Simulation summary

Task: estimate the r²SCAN result for calcium iridate (R-3, no. 148).
Answer: mean Bader charge (Ca) 1.59 e, mean Bader charge (Ir) 1.72 e and mean Bader charge (O) -1.10 e